formula & system & method & remark & result \\
\hline
indium gallium oxide (amorphous, 3 In per 1 Ga) & In atom (with a share of the trapped electrons; neighbours O at 2.19, 2.20, 2.27, 2.42 and 2.44 Å; nearest metal In at 2.97 Å; 2.66 Å from the defect) at interstitial H (charge -1; as a hydroxyl; nearest metals In at 2.5 Å, In at 2.7 Å, In at 2.7 Å, In at 2.7 Å and In at 2.8 Å) & LAK on r²SCAN geometries & such values missed their lab check, which had only other elements; a learned potential made the glass; it may ionize in a larger cell; metals trap two of the electrons, and in HSE06 such forms are almost never as stable as charge +1 & quadrupole coupling C_Q of ¹¹⁵In -226 MHz; field-gradient asymmetry η 0.34 \\
amorphous In$_2$O$_3$ (a-In$_2$O$_3$) & In atom (bonded to 4 O at 2.04 to 2.14 Å), quenched, defect-free, sample ID 3 & r²SCAN with semicore states & such values missed their lab check, which had only other elements; a learned potential made the glass & quadrupole coupling C_Q of ¹¹⁵In -236 MHz \\
amorphous InGaZnO4 & In atom (bonded to 5 O and 1 H; to 6 O without the defect; 1.90 Å from the defect) at interstitial H (charge -1; as H on metal; nearest metals In at 1.9 Å, In at 1.9 Å, Ga at 2.8 Å, Ga at 2.8 Å and Zn at 3.2 Å) & DFT (r2SCAN) & such values missed their lab check, which had only other elements; a learned potential made the glass; usually not the lowest form at this charge; includes a lasting rearrangement of the glass & quadrupole coupling C_Q of ¹¹⁵In -74 MHz; field-gradient asymmetry η 0.62 \\
amorphous In-Ga-Zn-O (In:Ga:Zn = 10:1:1) & In atom (bonded to 6 O; 3.96 Å from the defect) at interstitial H (charge +1; as a hydroxyl; nearest metals Zn at 2.2 Å, In at 2.6 Å, In at 2.7 Å, In at 2.8 Å and In at 2.9 Å) & DFT (r2SCAN) & such values missed their lab check, which had only other elements; a learned potential made the glass & quadrupole coupling C_Q of ¹¹⁵In 80 MHz; field-gradient asymmetry η 0.54 \\
indium zinc oxide (amorphous, 5 In per 1 Zn) & In atom (bonded to 6 O; 2.55 Å from the defect) at interstitial H (charge -1; as a hydroxyl; nearest metals Zn at 2.1 Å, In at 2.5 Å, In at 2.5 Å, In at 2.6 Å and In at 3.2 Å) & HSE06 on r²SCAN geometries & such values missed their lab check, which had only other elements; a learned potential made the glass; it may ionize in a larger cell; metals trap two of the electrons, and in HSE06 such forms are almost never as stable as charge +1 & quadrupole coupling C_Q of ¹¹⁵In 332 MHz \\
amorphous In-Ga-Zn-O (In:Ga:Zn = 2:2:1) & In atom (bonded to 6 O at 2.12 to 2.48 Å), quenched, defect-free, sample ID 5 & r²SCAN with semicore states & such values missed their lab check, which had only other elements; a learned potential made the glass & quadrupole coupling C_Q of ¹¹⁵In -195 MHz \\
amorphous In-Ga-Zn-O (In:Ga:Zn = 3:2:1) & In atom (bonded to 5 O; 2.87 Å from the defect) at interstitial H (charge +1; as a hydroxyl; nearest metals Ga at 2.4 Å, In at 2.6 Å, In at 2.9 Å, In at 2.9 Å and In at 3.1 Å) & DFT (r2SCAN) & such values missed their lab check, which had only other elements; a learned potential made the glass; includes a lasting rearrangement of the glass & quadrupole coupling C_Q of ¹¹⁵In -286 MHz; field-gradient asymmetry η 0.19 \\
amorphous In-Ga-Zn-O (In:Ga:Zn = 1:2:1) & In atom (bonded to 6 O at 2.11 to 2.29 Å), quenched, defect-free, sample ID 2 & HSE06 on r²SCAN geometries & such values missed their lab check, which had only other elements; a learned potential made the glass & quadrupole coupling C_Q of ¹¹⁵In 201 MHz \\